[PBEsol ΔSCF on r2SCAN+rVV10 geometries] pristine wurtzite ZnO(10-10), surface Zn atom (bonded to H and 3 O; 0.1 Å above the adsorbate-free surface's top heavy atom) beside reacted Si2H6 (split into H4Si2 (on O and Zn) and 2 × H (on Zn)), adsorbate coverage of 0.75 per nm² (remark: its lab check passed, but had no case like this; its calibration, in a metal, may not carry over; other products may be lower): Zn 2p3/2 BE (vs. E_vac of the adsorbate-free surface, one-point calibration to experiment) = 1026.87 eV